1. TiSc$_{4}$N$_{5}$ (space group C2/m, monoclinic): phonons alone in PBEsol, at 300 K electron MFP at 300 K 13.6 nm